Computed values

Formula & Space group & Case & Theory & Remark & Result \\
\hline
GeSi3 & P-4m2 & Se on Ge's site, an ordered alloy & DD-RSH-CAM & a less sure level; a charge may not be stable; this method missed its lab check & trap level E_t − E_v (+/2+) 0.36 eV; trap depth E_c − E_t (+/2+) 0.54 eV \\
H2S adsorbed on bare Rh(111) & - & coverage 1.01 per nm², intact & RPBE & at best metastable, as a reacted form is lower in r2SCAN+rVV10 & min. d(S–Rh), adsorbate S to surface Rh 2.29 Å \\